When interstitial Pd in ZrO2 [P42/nmc] is calculated with DFT-HSE06 (remark: a lower state may be missing; this method missed its lab check on levels), the zero-phonon line energy E_ZPL for capture of a hole by the defect with charge +1 is 3.02 eV, the lattice relaxation energy for hole capture by the +1 charge state is 1.47 eV, the mean energy of the phonons coupled to hole capture by a centre of charge +1 is 54 meV, the Huang–Rhys factor (lower bound) for hole capture in the +1 charge state is 27.1, the classical energy barrier for hole capture by multiphonon emission at charge +1 is 0.41 eV and the luminescence band maximum for radiative capture of a hole by the defect with charge +1 is 1.55 eV.
We ran DD-RSH-CAM on a H interstitial defect in 2H-molybdenum disulphide [No. 194] (remark: a charge may not be stable; not checked against measurements) and found that its zero-phonon line energy E_ZPL for capture of a hole by the defect with charge 0 is 0.94 eV, its lattice relaxation energy for hole capture by the 0 charge state is 0.66 eV, its mean energy of the phonons coupled to hole capture by a centre of charge 0 is 37 meV, its Huang–Rhys factor (lower bound) for hole capture in the 0 charge state is 18.0 and its classical energy barrier for hole capture by multiphonon emission at charge 0 is 0.03 eV.